{"formula": "rock salt cadmium selenide", "case": "(001) in-plane biaxial strain of -2%", "xc": "optB88-vdW", "DOS within ~0.2 eV of EF [states/eV per atom]": 0.291, "Fermi-surface average of vF [10⁵ m/s]": 4.045, "strain energy per atom [meV atom⁻¹]": 7.381, "mean biaxial stress (tension positive) [GPa]": -2.670}
{"formula": "OsGa3", "sg": "P42/mnm", "case": "at 3 GPa", "xc": "GGA-PBEsol", "calculated VBM–CBM gap [eV]": 0.57}